First-principles data

| compound | system | method | remark | non-dissociative adsorption energy (negative if bound) [eV] |
|---|---|---|---|---|
| clean Cu(111) | (cyclopentadienyl)tris(dimethylamido)hafnium adsorbed on a full inhibitor layer of methanethiol (bound by MeSH → CH3S* + ½ H2; 6.1 per nm²), less one molecule per cell,, lateral cell area: 1.48 nm² | r²SCAN+rVV10 | not checked against measurements | -0.89 |
| clean W(110) | tetrakis(dimethylamido)hafnium adsorbed on a full inhibitor layer of chlorotrimethylsilane (bound by SiMe3Cl → SiC3H9* + Cl*; 2.0 per nm²), less one molecule per cell,, lateral cell area: 1.48 nm² | r²SCAN+rVV10 | not checked against measurements; the inhibitors move aside, over an unknown barrier | -2.42 |